Calculated properties

CoMn3 (space group P4/mmm) | MEAM (force field) | atomic volume: 11.9 Å³/atom